First-principles data

When the reaction Ta(NMe2)5 → Ta(NMe2)4* + NMe2* (Ta(NMe2)5 = pentakis(dimethylamido)tantalum) on clean c-TaN(100), distorted (1.54 nm² supercell, gas pressure 10 Pa) is calculated with transition-state theory on r2SCAN+rVV10 (remark: this method missed its lab check on sticking probabilities; a higher saddle may lie on the way; a structure isn't fully relaxed; the ideal slab's distortion is peculiar to this cell; the saddle covers only part of the step; the saddle may be that of another motion), the log10 k_r (reverse reaction, k_r in s⁻¹) at 250 °C is -12.9 and the base-10 logarithm of the reactive sticking coefficient, 250 °C is 0.0.
We ran transition-state theory on optB88-vdW//r2SCAN+rVV10 on the reaction C2H5S2* → C2H5S* + S* at a full inhibitor layer of 1,2-ethanedithiol (bound by ethanedithiol → C2H5S2* + ½ H2; 3.4 per nm²) on bare W(110) surface (surface cell area 1.48 nm²) (remark: r2SCAN+rVV10 missed its lab check on layers' densities and losses; the products may lie far above their lowest places; with estimated vibrations) and found that its log10 k_r (reverse reaction, k_r in s⁻¹) at 250 °C is 3.8.
We ran optB88-vdW//r2SCAN+rVV10 on the reaction Ru(EtCp)2 → C14H17Ru* + H* (by C-H scission; Ru(EtCp)2 = bis(ethylcyclopentadienyl)ruthenium) at a full inhibitor layer of acetic acid (bound by AcOH + OH* → C2H3O2* + H2O; 4.1 per nm²) on a-MoO3 with 4.1 OH/nm² (Mo native oxide model) (surface cell area 1.46 nm²) (remark: not checked against measurements; a structure isn't fully relaxed; its electronic state is in doubt; one patch of a glass that a learned potential made; other bonds change too; the reference layer relaxed to a lower form) and found that its ΔE‡ (from the adsorbed state) is 0.83 eV.
When the reaction [C6H6N]* + HfCp(OMe)3 → OMe* + [C6H6N]Hf(C5H5)(OMe)2 (HfCp(OMe)3 = (cyclopentadienyl)trimethoxohafnium) at a full inhibitor layer of aniline (bound by aniline + OH* → C6H6N* + H2O; 4.2 per nm²), less one molecule per cell, on a-HfO2 slab with 6.7 surface OH per nm² (surface cell area 1.19 nm²) is calculated with ωB97M-V//r2SCAN+rVV10 (remark: not checked against measurements; in the adsorbed product the ligand only bridges to the surface; one patch of a glass that a learned potential made), the reaction energy from the separated reactants to the adsorbed products is -0.95 eV.
When the reaction [C7H5O2]* + HfCl4 → Cl* + [C7H5O2]HfCl3* at a full inhibitor layer of benzoic acid (bound by PhCOOH → C7H5O2* + ½ H2; 5.4 per nm²) on bare Cu(111) surface (1.48 nm² supercell, gas pressure 10 Pa) is calculated with transition-state theory on r2SCAN+rVV10 (remark: not checked against measurements; a chelated product may be lower; an inhibitor lifts off the surface, over an unknown barrier; from a constrained structure, not a true saddle; includes a rearrangement of the surface; the top may be a constrained point on the way into the layer; with estimated vibrations), the common logarithm of the net per-site reaction rate in s⁻¹ at 150 °C, competition from other reactions ignored is -16.2, the common logarithm of the net per-site reaction rate in s⁻¹ at 250 °C, competition from other reactions ignored is -12.8 and the common logarithm of the net per-site reaction rate in s⁻¹ at 350 °C, competition from other reactions ignored is -10.5.
When the reaction O-H* + TiBr4 → O-TiBr3* + HBr at a full inhibitor layer of (dimethylamino)trimethylsilane (bound by SiMe3(NMe2) + H* → SiC3H9* + C2H7N; 2.8 per nm²) on a-SiO2 slab with 4.1 surface OH per nm² (surface cell area 1.45 nm²) is calculated with ωB97M-V//r2SCAN+rVV10 (remark: not checked against measurements; one patch of a glass that a learned potential made; the slab has a lower form), the ΔE_TS (vs. separated reactants) is 1.45 eV, the ΔE‡ (from the adsorbed state) is 2.01 eV, the increase in TS energy caused by the inhibitor, relative to the uninhibited surface, each at its best site is 1.62 eV, the reaction energy from the separated reactants to the adsorbed products is 0.37 eV and the overall energy change of reaction from isolated reactants to isolated products is 0.65 eV.
We ran r2SCAN+rVV10 on the reaction [C4H9S]* + Al(iBu)3 → iBu* + [C4H9S]Al(iBu)2 (Al(iBu)3 = triisobutylaluminium) at a full inhibitor layer of butanethiol (bound by BuSH → C4H9S* + ½ H2; 5.7 per nm²) on bare Ru(0001) surface (surface cell area 1.57 nm²) (remark: not checked against measurements; a surface atom is drawn up, over an unknown barrier; an inhibitor lifts off the surface, over an unknown barrier; from a constrained structure, not a true saddle) and found that its ΔE_TS (vs. separated reactants) is 4.68 eV and its ΔE‡ (from the adsorbed state) is 5.38 eV.
When the reaction Mo(CO)6 → Mo(CO)5* + CO* at a full inhibitor layer of benzenethiol (bound by PhSH → C6H5S* + ½ H2; 2.8 per nm²) on bare TiN(100) (1.78 nm² cell, gas at 10 Pa) is calculated with transition-state theory on rev-vdW-DF2//r2SCAN+rVV10 (remark: not checked against measurements; from a constrained structure, not a true saddle; its electronic state is in doubt; the inhibitors move aside, over an unknown barrier; the product can fall back, so it assumes a further step that takes 1 s; with estimated vibrations), the common logarithm of the net per-site reaction rate in s⁻¹ at 150 °C, competition from other reactions ignored is -19.3, the common logarithm of the net per-site reaction rate in s⁻¹ at 250 °C, competition from other reactions ignored is -18.7 and the common logarithm of the net per-site reaction rate in s⁻¹ at 350 °C, competition from other reactions ignored is -18.2.
We ran transition-state theory on HSE06-D3(BJ)//r2SCAN+rVV10 on the reaction Ru(dmbd)(CO)2* + H2 → Ru(dmbd)(CO)(H2)* + CO on Si(100)-(2×1), with one H on each dimer atom, carrying the product of Ru(dmbd)(CO)3 → Ru(dmbd)(CO)2* + CO (1.18 nm² cell, gas at 10 Pa) (remark: not checked against measurements; other bonds change too) and found that its common logarithm of the net per-site reaction rate in s⁻¹ at 150 °C, competition from other reactions ignored is -18.1, its common logarithm of the net per-site reaction rate in s⁻¹ at 250 °C, competition from other reactions ignored is -13.7, its common logarithm of the net per-site reaction rate in s⁻¹ at 350 °C, competition from other reactions ignored is -10.8 and its common logarithm of the net per-site reaction rate in s⁻¹ at 450 °C, competition from other reactions ignored is -8.7.
When the reaction C6H6N* + H2 → aniline + H* at a full inhibitor layer of aniline (bound by aniline → C6H6N* + H*; 4.5 per nm²) on bare C54-TiSi2(001) (1.57 nm² cell, gas at 10 Pa) is calculated with transition-state theory on r2SCAN+rVV10 (remark: this method missed its lab check on layers' densities and losses; other bonds change too; the loss may only thin the layer; the slab has a lower form), the common logarithm of the net per-site reaction rate in s⁻¹ at 150 °C, competition from other reactions ignored is -10.1, the common logarithm of the net per-site reaction rate in s⁻¹ at 250 °C, competition from other reactions ignored is -6.8, the common logarithm of the net per-site reaction rate in s⁻¹ at 350 °C, competition from other reactions ignored is -5.0 and the common logarithm of the net per-site reaction rate in s⁻¹ at 450 °C, competition from other reactions ignored is -3.9.
When the reaction AlCl3 → AlCl* + Cl* + Cl* at a full inhibitor layer of (dimethylamino)trimethylsilane (bound by SiMe3(NMe2) → SiC5H14N* + ½ H2; 2.0 per nm²), less one molecule per cell, on bare Mo(110) (1.54 nm² cell, gas at 10 Pa) is calculated with transition-state theory on optB88-vdW//r2SCAN+rVV10 (remark: not checked against measurements; an upper limit; with estimated vibrations), the common logarithm of the net per-site reaction rate in s⁻¹ at 150 °C, competition from other reactions ignored is 4.3, the common logarithm of the net per-site reaction rate in s⁻¹ at 250 °C, competition from other reactions ignored is 4.3 and the common logarithm of the net per-site reaction rate in s⁻¹ at 350 °C, competition from other reactions ignored is 4.3.
When the reaction O-H* + Hf(NMe2)4 → O-Hf(NMe2)3* + HNMe2 (Hf(NMe2)4 = tetrakis(dimethylamido)hafnium) at a full inhibitor layer of bis(dimethylamino)dimethylsilane (bound by SiMe2(NMe2)2 + H* → SiC4H12N* + C2H7N; 2.8 per nm²) on wurtzite CoO(0001) with 5.7 bridging OH per nm² (a model of native cobalt oxide) (1.40 nm² supercell, gas pressure 10 Pa) is calculated with transition-state theory on HSE06-D3(BJ)//r2SCAN+rVV10 (remark: not checked against measurements; from a constrained structure, not a true saddle; the final products' energy is unknown; with estimated vibrations), the common logarithm of the net per-site reaction rate in s⁻¹ at 150 °C, competition from other reactions ignored is -67.5, the common logarithm of the net per-site reaction rate in s⁻¹ at 250 °C, competition from other reactions ignored is -55.7 and the common logarithm of the net per-site reaction rate in s⁻¹ at 350 °C, competition from other reactions ignored is -47.6.
We ran transition-state theory on rev-vdW-DF2//r2SCAN+rVV10 on the reaction Ru(acac)2(CO)* + H2 → RuH(acac)(CO)* + Hacac on amorphous TiO2 with 4.1 OH per nm², carrying the product of Ru(acac)2(CO)2 → Ru(acac)2(CO)* + CO (1.46 nm² supercell, gas pressure 10 Pa) (remark: not checked against measurements; one patch of a glass that a learned potential made) and found that its Arrhenius activation energy of the reaction from the adsorbed state at 250 °C is 0.87 eV, its log10 k_fwd (k_fwd in s⁻¹, adsorbed reactant) at 250 °C is 1.6 and its base-10 logarithm of the reactive sticking coefficient, 250 °C is -12.5.
When the reaction MoO2Cl2 → MoO2Cl* + Cl* at a full inhibitor layer of butanethiol (bound by BuSH + OH* → C4H9S* + H2O; 5.8 per nm²) on hydroxylated hexagonal La2O3(0001), with 10.0 OH per nm² (1.20 nm² cell, gas at 10 Pa) is calculated with transition-state theory on r2SCAN+rVV10 (remark: not checked against measurements; from a constrained structure, not a true saddle; includes a rearrangement of the surface; other bonds change too; the product can fall back, so it assumes a further step that takes 1 s; the slab has a lower form; the surface has many forms, and lower ones may exist; with estimated vibrations), the common logarithm of the net per-site reaction rate in s⁻¹ at 250 °C, competition from other reactions ignored is -23.7, the common logarithm of the net per-site reaction rate in s⁻¹ at 400 °C, competition from other reactions ignored is -21.6 and the common logarithm of the net per-site reaction rate in s⁻¹ at 550 °C, competition from other reactions ignored is -20.3.
When the reaction Ru(PhEt)* + H2 → RuH(PhEt)* + H* (with that H on an atom that held the fragment) on amorphous WO3 with 4.1 OH per nm² (a model of tungsten's native oxide), carrying the product of Ru(PhEt)(Et-chd) → Ru(PhEt)* + Et-chd (1.46 nm² cell, gas at 10 Pa) is calculated with transition-state theory on rev-vdW-DF2//r2SCAN+rVV10 (remark: not checked against measurements; a lower path may exist; one patch of a glass that a learned potential made; the precursor's own reaction is doubtful), the log10 k_r (reverse reaction, k_r in s⁻¹) at 250 °C is 9.7.
When the reaction Hf(NMe2)4 → Hf(NMe2)3* + NMe2* (Hf(NMe2)4 = tetrakis(dimethylamido)hafnium) on bare Ir(111) (1.02 nm² cell) is calculated with r2SCAN+rVV10 (remark: not checked against measurements), the reaction energy from the separated reactants to the adsorbed products is -3.84 eV.
We ran transition-state theory on HSE06-D3(BJ)//r2SCAN+rVV10 on the reaction Ge-H* + PH2(tBu) → Ge-PH2* + isobutane (PH2(tBu) = (tert-butyl)phosphine) on H/Si0.5Ge0.5(100)-(2×1) (two H per dimer, one on each atom) (1.22 nm² supercell, gas pressure 10 Pa) (remark: r2SCAN+rVV10 missed its lab check on sticking probabilities; a lower path may exist; a structure isn't fully relaxed; one random arrangement of the alloy; with estimated vibrations) and found that its common logarithm of the net per-site reaction rate in s⁻¹ at 150 °C, competition from other reactions ignored is -30.4, its common logarithm of the net per-site reaction rate in s⁻¹ at 250 °C, competition from other reactions ignored is -24.6, its common logarithm of the net per-site reaction rate in s⁻¹ at 350 °C, competition from other reactions ignored is -20.7 and its common logarithm of the net per-site reaction rate in s⁻¹ at 450 °C, competition from other reactions ignored is -17.8.
When the reaction [C6H6N]* + Ru(tmm)(CO)3 → [C6H6N]Ru(tmm)(CO)2* + CO (Ru(tmm)(CO)3 = tricarbonyl(trimethylenemethane)ruthenium) at a full inhibitor layer of aniline (bound by aniline → C6H6N* + H*; 2.7 per nm²) on bare amorphous Al2O3 surface (1.11 nm² supercell, gas pressure 10 Pa) is calculated with transition-state theory on ωB97M-V//r2SCAN+rVV10 (remark: not checked against measurements; an unconfirmed saddle; one patch of a glass that a learned potential made; with estimated vibrations), the common logarithm of the net per-site reaction rate in s⁻¹ at 150 °C, competition from other reactions ignored is -12.6, the common logarithm of the net per-site reaction rate in s⁻¹ at 250 °C, competition from other reactions ignored is -10.1 and the common logarithm of the net per-site reaction rate in s⁻¹ at 350 °C, competition from other reactions ignored is -8.4.
We ran transition-state theory on rev-vdW-DF2//r2SCAN+rVV10 on the reaction MoH2(C5H5)* + H2 → MoH3* + CpH on AlN(0001), with NH2 on three in four of the top Al atoms and NH3 on the rest, carrying the product of N-H* + MoCp2H2 → N-MoH2(C5H5)* + CpH (1.00 nm² supercell, gas pressure 10 Pa) (remark: not checked against measurements; the polar slab has an unscreened field; the precursor's own reaction is doubtful) and found that its Arrhenius activation energy of the gaseous product's desorption step, 250 °C is 2.44 eV and its log10 of the desorption rate constant of the gaseous product in s⁻¹ at 250 °C is -4.3.
When HfCl4 adsorbed on a full inhibitor layer of aniline (bound by aniline → C6H6N* + H*; 3.6 per nm²) on CoSi2(111) terminating in a Si-Co-Si sandwich layer, without adsorbates (1.10 nm² supercell, gas pressure 10 Pa) is calculated with transition-state theory on rev-vdW-DF2//r2SCAN+rVV10 (remark: not checked against measurements; with estimated vibrations), the log₁₀ of the equilibrium fractional surface coverage of the undissociated molecule at 250 °C, reactions excluded is -9.0.
When the reaction Ru(acac)2(CO)2 → RuC12H14O6* (in which the surface's Si-N bond parts; Ru(acac)2(CO)2 = bis(acetylacetonato)dicarbonylruthenium) on amorphous Si3N4 with 4.3 NH2 and 4.3 NH per 100 Å² of surface (2.33 nm² supercell, gas pressure 10 Pa) is calculated with transition-state theory on rev-vdW-DF2//r2SCAN+rVV10 (remark: this method missed its lab check on sticking probabilities; its edge-sharing tetrahedra may be unusually reactive; one patch of a glass that a learned potential made; the product can fall back, so it assumes a further step that takes 1 s; the slab has a lower form), the common logarithm of the net per-site reaction rate in s⁻¹ at 150 °C, competition from other reactions ignored is -11.3, the common logarithm of the net per-site reaction rate in s⁻¹ at 250 °C, competition from other reactions ignored is -11.2, the common logarithm of the net per-site reaction rate in s⁻¹ at 350 °C, competition from other reactions ignored is -12.0 and the common logarithm of the net per-site reaction rate in s⁻¹ at 450 °C, competition from other reactions ignored is -12.6.
We ran transition-state theory on rev-vdW-DF2//r2SCAN+rVV10 (no better than guessing on published processes) on the initial uptake of MoO2Cl2 with no inhibitor on bare Mo(110) versus hydroxylated hexagonal La2O3(0001), with 10.0 OH per nm² (precursor partial pressure 10 Pa) (remark: this method missed its lab check on sticking probabilities; first steps on ideal surfaces, not a film's selectivity; the limits are for a further step that takes 1 s or no time; the slab has a lower form; this approach missed its lab check on selectivity; uptake on La2O3 may be too high; uptake on Mo(110) may be too high) and found that its minimum log10 ratio of the uptake rate on Mo(110) to that on La2O3 at 550 °C is 0.0 and its log10(uptake rate on Mo(110) / uptake rate on La2O3) at 550 °C, upper limit is 2.6.
We ran r2SCAN+rVV10 on the reaction Ru(EtCp)2 → C14H17Ru* + H* (by C-H scission; Ru(EtCp)2 = bis(ethylcyclopentadienyl)ruthenium) at a full inhibitor layer of aniline (bound by aniline → C6H6N* + H*; 2.7 per nm²) on bare NiSi(010), in the setting Pnma, whose b is the shortest axis (1.13 nm² cell) (remark: not checked against measurements; from a constrained structure, not a true saddle; the slab has a lower form; the top may be a constrained point on the way into the layer) and found that its ΔE_TS (vs. separated reactants) is 0.77 eV and its increase in TS energy caused by the inhibitor, relative to the uninhibited surface, each at its best site is 2.11 eV.
We ran transition-state theory on optB88-vdW//r2SCAN+rVV10 (no better than guessing on published processes) on the initial uptake of MoOCl4 with no inhibitor on bare Ru(0001) versus amorphous SiO2 with 4.1 OH per nm² (precursor at 10 Pa) (remark: r2SCAN+rVV10 missed its lab check on sticking probabilities; first steps on ideal surfaces, not a film's selectivity; one patch of a glass that a learned potential made; the slab has a lower form; this approach missed its lab check on selectivity; uptake on Ru(0001) may be too high) and found that its log10 uptake rate on Ru(0001) minus log10 uptake rate on SiO2 at 250 °C is 1.1, its log10 uptake rate on Ru(0001) minus log10 uptake rate on SiO2 at 400 °C is 1.9 and its log10 uptake rate on Ru(0001) minus log10 uptake rate on SiO2 at 550 °C is 2.4.